* Si22C22O33H66 supercell representing low-k OSG (SiCOH) with one terminal methyl per Si, reaction Si-O + H2 → Si-H + H-O of one molecule with one Si-O bond, a single typical 1.63 Å bond between the attacked Si (bound to 3 O, 1 C) and the leaving O (bound to 2 Si, bond angle 133°): PBE0-D3(BJ) on r2SCAN+rVV10 geometries (remark: not checked against measurements; the glass is a bond-switching model) reactant complex energy with respect to the isolated molecule and the empty glass 0.12 eV
* fluorosilicate glass (SiOF) with 7% F (modelled as Si36F8O68), reaction Si-F + HF → Si-F + HF of one molecule with one Si-F bond, at one 1.58 Å bond picked as typical, with the attacked Si bonded to F at 1.58, O at 1.60, O at 1.60 and O at 1.61 Å, and the leaving F to 1 Si: PBE0-D3(BJ) on r2SCAN+rVV10 geometries (remark: not checked against measurements; the glass is a bond-switching model) reactant complex energy with respect to the isolated molecule and the empty glass -0.27 eV
* porous organosilicate glass (SiCOH) with a CH3:Si ratio of 2:3 (Si27C18O45H54 model), reaction Si-CH3 + HF → Si-F + CH4 of one molecule with one Si-CH3 bond, at one 1.84 Å bond picked for a low transition state, with the attacked Si bonded to O at 1.62, O at 1.62, O at 1.63 and C at 1.84 Å, and the leaving C to H at 1.09, H at 1.09, H at 1.10 and Si at 1.84 Å at angles of 110°, 111° and 111° to the bond: r2SCAN on r2SCAN+rVV10 geometries (remark: not checked against measurements; the glass is a bond-switching model) reactant complex energy with respect to the isolated molecule and the empty glass -0.39 eV
* amorphous SrTiO3, reaction Ti-O + H2O → Ti-OH + H-O of one molecule with one Ti-O bond, at one 1.78 Å bond picked as typical, with the attacked Ti bonded to 4 O, and the leaving O to 1 Ti and 3 Sr at angles of 99°, 108° and 133° to the bond: PBE0-D3(BJ) on r2SCAN+rVV10 geometries (remark: not checked against measurements; a learned potential made the glass; other bonds change too; the search is unsure in glasses with a metal) reactant complex energy with respect to the isolated molecule and the empty glass -0.68 eV
* B- and P-doped silica glass with B:P:Si = 3:2:14 (simulated as Si28B6P4O75), reaction B-O + H2 → B-H + H-O of one molecule with one B-O bond, for one 1.37 Å B–O bond chosen for a low-energy transition state, attacked B bonded to 3 O, leaving O bonded to 1 B and 1 Si with a bond angle of 129°: r2SCAN+rVV10 (remark: not checked against measurements; the glass is a bond-switching model) reactant complex energy with respect to the isolated molecule and the empty glass 0.37 eV
* GeO2 (amorphous), reaction Ge-O + H2 → Ge-H + H-O of one molecule with one Ge-O bond, one bond chosen as representative, 1.76 Å long, coordination 4 O at the attacked Ge and 2 Ge at the leaving O, angle at that O 126°: PBE0-D3(BJ) on r2SCAN+rVV10 geometries (remark: not checked against measurements; a learned potential made the glass) reactant complex energy with respect to the isolated molecule and the empty glass -0.09 eV
* amorphous GeSe2, reaction Se-Se + HF → Se-F + H-Se of one molecule with one Se-Se bond, at one 2.41 Å bond picked for a low transition state and for a low product, with the attacked Se bonded to 1 Ge and 1 Se, and the leaving Se to 1 Ge and 1 Se at an angle of 86° to the bond: rev-vdW-DF2 on r2SCAN+rVV10 geometries (remark: not checked against measurements; a learned potential made the glass) reactant complex energy with respect to the isolated molecule and the empty glass -0.51 eV
* Zr2Al2O7 (amorphous), reaction Zr-O + H2O → Zr-OH + H-O of one molecule with one Zr-O bond, attack at Zr in 8-fold O coordination, breaking a typical 2.28 Å bond to O, which has 2 Al and 2 Zr nearest neighbors and bond angles of 99°, 102° and 135° with that bond: r2SCAN+rVV10 (remark: not checked against measurements; a learned potential made the glass; other bonds change too; the search is unsure in glasses with a metal) reactant complex energy with respect to the isolated molecule and the empty glass 1.81 eV
* bond-switching model of amorphous SiO2 at normal density, reaction Si-O + HF → Si-F + H-O of one molecule with one Si-O bond, one bond chosen as representative, 1.61 Å long, coordination 4 O at the attacked Si and 2 Si at the leaving O, angle at that O 141°: r2SCAN+rVV10 (remark: not checked against measurements; the glass is a bond-switching model) reactant complex energy with respect to the isolated molecule and the empty glass -0.35 eV
* MgSiO3 (amorphous), reaction Si-O + HF → Si-F + H-O of one molecule with one Si-O bond, at one 1.59 Å bond chosen for a low-energy saddle point, where the Si under attack has 4 O neighbours and the leaving O has 1 Si and 2 Mg, its other bonds lying at 90° and 135° to this one: PBE0-D3(BJ) on r2SCAN+rVV10 geometries (remark: not checked against measurements; a learned potential made the glass; other bonds change too; the search is unsure in glasses with a metal; counted from a lower form of the glass) reactant complex energy with respect to the isolated molecule and the empty glass -0.95 eV
* a-SiCN:H with 39 at.% H (modeled as Si36N22C28H54), reaction Si-C + HF → Si-F + H-C of one molecule with one Si-C bond, one representative site: d(Si–C) = 1.91 Å, attacked Si neighbors 1 N + 3 C, leaving C neighbors 4 Si, ∠Si–C–Si = 99°, 102°, 108° from this bond: r2SCAN+rVV10 (remark: not checked against measurements; the glass is a bond-switching model) reactant complex energy with respect to the isolated molecule and the empty glass -0.41 eV
* amorphous Si40O70 cell representing SiOₓ at x = 1.75, reaction Si-O + H2O → Si-OH + H-O of one molecule with one Si-O bond, single 1.63 Å bond picked for low TS energy, attacked Si 4-fold coordinated by O, leaving O 2-fold coordinated by Si, bond angle at that O 137°: PBE0-D3(BJ) on r2SCAN+rVV10 geometries (remark: not checked against measurements; the glass is a bond-switching model) reactant complex energy with respect to the isolated molecule and the empty glass -0.44 eV
* a-SiCN:H with 21 at.% H (modeled as Si46N32C26H28), reaction Si-C + NH3 → Si-NH2 + H-C of one molecule with one Si-C bond, one representative site: d(Si–C) = 1.91 Å, attacked Si neighbors 2 N + 2 C, leaving C neighbors 4 Si, ∠Si–C–Si = 98°, 118°, 137° from this bond: rev-vdW-DF2 on r2SCAN+rVV10 geometries (remark: not checked against measurements; the glass is a bond-switching model; this glass's gap and easiest reactions may be those of defects) reactant complex energy with respect to the isolated molecule and the empty glass -0.47 eV
* amorphous SiO2 with one OH group per six Si atoms (Si36O75H6 model), reaction Si-O + HF → Si-F + H-O of one molecule with one Si-O bond, single 1.61 Å bond picked for low TS energy, attacked Si 4-fold coordinated by O, leaving O 2-fold coordinated by Si, bond angle at that O 130°: r2SCAN+rVV10 (remark: not checked against measurements; the glass is a bond-switching model) reactant complex energy with respect to the isolated molecule and the empty glass -0.53 eV
* hydrogenated a-SiC containing 42 atom % H (Si40C44H60 supercell), reaction Si-CH3 + H2 → Si-H + CH4 of one molecule with one Si-CH3 bond, attack at Si in 4-fold C coordination, breaking a typical 1.88 Å bond to C, which has 3 H and 1 Si nearest neighbors and bond angles of 109°, 112° and 113° with that bond: PBE0-D3(BJ) on r2SCAN+rVV10 geometries (remark: not checked against measurements; the glass is a bond-switching model) reactant complex energy with respect to the isolated molecule and the empty glass 0.11 eV
* amorphous HfSiO4, reaction Si-O + H2 → Si-H + H-O of one molecule with one Si-O bond, at one 1.61 Å bond picked as typical, with the attacked Si bonded to 4 O, and the leaving O to 2 Si at an angle of 136° to the bond: r2SCAN+rVV10 (remark: not checked against measurements; a learned potential made the glass; the search is unsure in glasses with a metal) reactant complex energy with respect to the isolated molecule and the empty glass -0.04 eV
* SiBCN (amorphous, 8 at% H, model formula Si28B24N54C8H10), reaction B-N + H2O → B-OH + H-N of one molecule with one B-N bond, at one 1.44 Å bond picked for a low product, with the attacked B bonded to 2 N and 1 C, and the leaving N to 1 H and 2 B at angles of 104° and 114° to the bond: r2SCAN+rVV10 (remark: not checked against measurements; the glass is a bond-switching model; this glass's gap and easiest reactions may be those of defects) reactant complex energy with respect to the isolated molecule and the empty glass -0.24 eV
* glassy phosphosilicate network of composition Si32P4O74 with 0.125 P atoms per Si, reaction P-O + H2O → P-OH + H-O of one molecule with one P-O bond, for one 1.56 Å P–O bond chosen for a low-energy transition state, attacked P bonded to 4 O, leaving O bonded to 1 P and 1 Si with a bond angle of 153°: PBE0-D3(BJ) on r2SCAN+rVV10 geometries (remark: not checked against measurements; the glass is a bond-switching model) reactant complex energy with respect to the isolated molecule and the empty glass -0.48 eV
* organosilicate glass (SiCOH) with CH2 as a quarter of its bridges (modelled as Si32C16O48H32), reaction Si-O + HBr → Si-Br + H-O of one molecule with one Si-O bond, at one 1.62 Å bond picked as typical, with the attacked Si bonded to 4 O, and the leaving O to 2 Si at an angle of 136° to the bond: PBE0-D3(BJ) on r2SCAN+rVV10 geometries (remark: not checked against measurements; the glass is a bond-switching model) reactant complex energy with respect to the isolated molecule and the empty glass 0.30 eV
* Ta2O5 (amorphous), reaction Ta-O + NH3 → Ta-NH2 + H-O of one molecule with one Ta-O bond, attack at the Ta of one TaO6 unit, 2.07 Å bond taken as typical, leaving O shared by 3 Ta at 106° and 106° to this bond: rev-vdW-DF2 on r2SCAN+rVV10 geometries (remark: not checked against measurements; a learned potential made the glass; other bonds change too; the search is unsure in glasses with a metal) reactant complex energy with respect to the isolated molecule and the empty glass 0.57 eV
* CaMgSi2O6 (amorphous), reaction Mg-O + H2O → Mg-OH + H-O of one molecule with one Mg-O bond, at one 2.1 Å bond picked for a low transition state, with the attacked Mg bonded to 4 O, and the leaving O to 1 Si, 1 Mg and 2 Ca at angles of 92°, 97° and 110° to the bond: r2SCAN on r2SCAN+rVV10 geometries (remark: not checked against measurements; a learned potential made the glass; other bonds change too; the search is unsure in glasses with a metal; includes a lasting rearrangement of the glass) reactant complex energy with respect to the isolated molecule and the empty glass -0.29 eV
* amorphous Hf2Si2O5N2, reaction Si-N + NH3 → Si-NH2 + H-N of one molecule with one Si-N bond, at one 1.72 Å bond picked as typical, with the attacked Si bonded to 2 O and 2 N, and the leaving N to 3 Si at angles of 109° and 128° to the bond: PBE0-D3(BJ) on r2SCAN+rVV10 geometries (remark: not checked against measurements; a learned potential made the glass; the search is unsure in glasses with a metal) reactant complex energy with respect to the isolated molecule and the empty glass 0.21 eV
* borosilicate glass (BSG) with 4 B atoms per 15 Si atoms (Si30B8O72 cell), reaction B-O + HF → B-F + H-O of one molecule with one B-O bond, B–O scission at a site chosen as representative, 1.36 Å bond, target B bound to 3 O, leaving-group O shared by 1 B and 1 Si with a bridging angle of 125°: r2SCAN+rVV10 (remark: not checked against measurements; the glass is a bond-switching model) reactant complex energy with respect to the isolated molecule and the empty glass -0.44 eV
* organosilicate glass (SiCOH) with one methyl group to three Si (modelled as Si30C10O55H30), reaction Si-O + NH3 → Si-NH2 + H-O of one molecule with one Si-O bond, at one 1.63 Å bond picked for a low product, with the attacked Si bonded to 3 O and 1 C, and the leaving O to 2 Si at an angle of 151° to the bond: rev-vdW-DF2 on r2SCAN+rVV10 geometries (remark: not checked against measurements; the glass is a bond-switching model) reactant complex energy with respect to the isolated molecule and the empty glass -0.17 eV
* Si2N2O (amorphous), reaction Si-O + HBr → Si-Br + H-O of one molecule with one Si-O bond, a single typical 1.63 Å bond between the attacked Si (bound to 2 O, 2 N) and the leaving O (bound to 2 Si, bond angle 135°): r2SCAN+rVV10 (remark: not checked against measurements; a learned potential made the glass) reactant complex energy with respect to the isolated molecule and the empty glass 3.30 eV
* amorphous Al2O3, reaction Al-O + NH3 → Al-NH2 + H-O of one molecule with one Al-O bond, at one 1.82 Å bond picked as typical, with the attacked Al bonded to 5 O, and the leaving O to 3 Al at angles of 118° and 132° to the bond: r2SCAN on r2SCAN+rVV10 geometries (remark: not checked against measurements; a learned potential made the glass; other bonds change too; the search is unsure in glasses with a metal) reactant complex energy with respect to the isolated molecule and the empty glass 2.02 eV
* As2Se3 (amorphous), reaction As-As + H2O → As-OH + H-As of one molecule with one As-As bond, at one 2.57 Å bond picked for a low transition state and for a low product, with the attacked As bonded to 2 Se and 1 As, and the leaving As to 2 Se and 1 As at angles of 97° and 98° to the bond: r2SCAN on r2SCAN+rVV10 geometries (remark: not checked against measurements; a learned potential made the glass) reactant complex energy with respect to the isolated molecule and the empty glass -0.15 eV
* amorphous Na2Si2O5, reaction Si-O + H2O → Si-OH + H-O of one molecule with one Si-O bond, at one 1.67 Å bond picked for a low product, with the attacked Si bonded to 4 O, and the leaving O to 2 Si and 1 Na at angles of 92° and 150° to the bond: r2SCAN on r2SCAN+rVV10 geometries (remark: not checked against measurements; a learned potential made the glass; other bonds change too; the search is unsure in glasses with a metal) reactant complex energy with respect to the isolated molecule and the empty glass 0.01 eV
* Al2SiO5 (amorphous), reaction Si-O + H2O → Si-OH + H-O of one molecule with one Si-O bond, one bond chosen as representative, 1.6 Å long, coordination 4 O at the attacked Si and 2 Si at the leaving O, angle at that O 137°: PBE0-D3(BJ) on r2SCAN+rVV10 geometries (remark: not checked against measurements; a learned potential made the glass; other bonds change too; the search is unsure in glasses with a metal) reactant complex energy with respect to the isolated molecule and the empty glass -0.60 eV
* Zn2SiO4 (amorphous), reaction Zn-O + H2O → Zn-OH + H-O of one molecule with one Zn-O bond, one 1.93 Å bond, chosen for its low-lying saddle point, between the attacked Zn (bonded to 4 O) and the leaving O (bonded to 1 Si and 2 Zn, at 107° and 117° to the bond): r2SCAN on r2SCAN+rVV10 geometries (remark: not checked against measurements; a learned potential made the glass; other bonds change too; the search is unsure in glasses with a metal) reactant complex energy with respect to the isolated molecule and the empty glass -0.85 eV
* InGaZnO4 (amorphous), reaction In-O + H2O → In-OH + H-O of one molecule with one In-O bond, at one 2.09 Å bond picked as typical, with the attacked In bonded to 5 O, and the leaving O to 1 Ga, 1 Zn and 1 In at angles of 102° and 137° to the bond: r2SCAN+rVV10 (remark: not checked against measurements; a learned potential made the glass; other bonds change too; the search is unsure in glasses with a metal) reactant complex energy with respect to the isolated molecule and the empty glass -0.39 eV
* amorphous HfO2, reaction Hf-O + NH3 → Hf-NH2 + H-O of one molecule with one Hf-O bond, at one 2.25 Å bond picked as typical, with the attacked Hf bonded to 6 O, and the leaving O to 3 Hf at angles of 106° and 140° to the bond: r2SCAN+rVV10 (remark: not checked against measurements; a learned potential made the glass; other bonds change too; the search is unsure in glasses with a metal) reactant complex energy with respect to the isolated molecule and the empty glass 0.64 eV